Simulation summary

According to DFT-LDA, wurtzite AlN with Si on 8.33% of the cation sites and C on 8.33% of the anion sites (stress-free, one quasi-random Al44Si4C4N44 cell) (remark: not checked against measurements) has a cell parameter a of 3.089 Å and a cell parameter c of 4.946 Å.